Simulation summary

Task: estimate the r²SCAN with semicore states result for an In atom (bonded to 5 O at 2.03 to 2.24 Å) in am-InGaZnO4 (quenched structure 3, no defects) (remark: such values missed their lab check, which had only other elements; a learned potential made the glass).
Answer: ¹¹⁵In quadrupolar coupling constant C_Q -305 MHz